Calculations on the (010) surface of ZrNbZn2 (Amm2) (9.5 Å film) with GGA-PBE yield a mean NN distance of 2.639 Å, a film thickness measured between the outermost atomic centers of 7.898 Å and a smallest interatomic separation of 2.467 Å. With GGA-PBE, we obtain for the (11-20) face of rhombohedral Ru-Rh compound RuRh (No. 166) (4.0 Å film) a mean NN distance of 2.523 Å, a film thickness measured between the outermost atomic centers of 2.506 Å and a smallest interatomic separation of 2.427 Å. With GGA-PBEsol, we obtain for the (100) surface of In2GaP2As (Imm2) (8.2 Å film) a mean NN distance of 2.454 Å, a film thickness measured between the outermost atomic centers of 6.705 Å and a smallest interatomic separation of 2.333 Å. With PBE+D3(BJ), we obtain for a sheet of rhombohedral BiI6Sb (No. 146) (2 layers) a mean NN distance of 3.043 Å, a distance between the outermost atomic planes of 10.49 Å and a mean interlayer distance of 6.887 Å.